## La9Pt26B10 (I4mm, no. 107), C interstitial
r²SCAN results
binding energy of an extra carbon atom to the host lattice: 1.53 eV
effective volume of one added carbon atom: 3.6 Å³
C-induced change in net cell magnetic moment (one atom added): 0.00 μ_B

## CaPd3 (P6_3/mmc, no. 194), C interstitial
r²SCAN results
binding energy of an extra carbon atom to the host lattice: -0.02 eV
effective volume of one added carbon atom: 6.7 Å³
C-induced change in net cell magnetic moment (one atom added): 0.00 μ_B

## Tm2Ni12As7 (P-6), interstitial C
r²SCAN results
remark: 4f moments left out
binding energy of an extra carbon atom to the host lattice: -2.27 eV
effective volume of one added carbon atom: 9.8 Å³
C-induced change in net cell magnetic moment (one atom added): 0.00 μ_B

## VNi12Si3 (Im-3m, no. 229), C interstitial
PBEsol results
binding energy of an extra carbon atom to the host lattice: -1.83 eV
effective volume of one added carbon atom: 9.3 Å³
C-induced change in net cell magnetic moment (one atom added): 0.00 μ_B

## Nb6Ni16Ge3As4 (I4/mmm, no. 139), C interstitial
r²SCAN results
binding energy of an extra carbon atom to the host lattice: 2.60 eV
effective volume of one added carbon atom: 1.2 Å³

## Ni9Ge4B2 (I-42m, no. 121), C interstitial
r²SCAN results
binding energy of an extra carbon atom to the host lattice: -2.39 eV
effective volume of one added carbon atom: 9.4 Å³
C-induced change in net cell magnetic moment (one atom added): 0.00 μ_B

## Pd5Zn (Cmcm, no. 63), C interstitial
r²SCAN results
binding energy of an extra carbon atom to the host lattice: -0.12 eV
effective volume of one added carbon atom: 7.0 Å³
C-induced change in net cell magnetic moment (one atom added): -1.35 μ_B

## W18C19 (P-6), interstitial C
r²SCAN results
binding energy of an extra carbon atom to the host lattice: 1.73 eV
effective volume of one added carbon atom: -5.6 Å³
C-induced change in net cell magnetic moment (one atom added): 0.00 μ_B

## Mg4Ru3Pt9 (Pm-3m, no. 221), C interstitial
r²SCAN results
binding energy of an extra carbon atom to the host lattice: 0.48 eV
effective volume of one added carbon atom: 4.9 Å³
C-induced change in net cell magnetic moment (one atom added): 5.18 μ_B

## HoNi5Si3 (Pnma, no. 62), C interstitial
r²SCAN results
remark: 4f moments left out
binding energy of an extra carbon atom to the host lattice: -2.27 eV
effective volume of one added carbon atom: 8.5 Å³
C-induced change in net cell magnetic moment (one atom added): 0.00 μ_B

## Ho3Ni6Al2 (Im-3m), interstitial C
r²SCAN results
remark: 4f moments left out
binding energy of an extra carbon atom to the host lattice: 0.39 eV
effective volume of one added carbon atom: -3.4 Å³
C-induced change in net cell magnetic moment (one atom added): 0.00 μ_B

## Ni3Ge2 (Pnma, no. 62), C interstitial
r²SCAN results
binding energy of an extra carbon atom to the host lattice: -2.66 eV
effective volume of one added carbon atom: 9.5 Å³
C-induced change in net cell magnetic moment (one atom added): 0.00 μ_B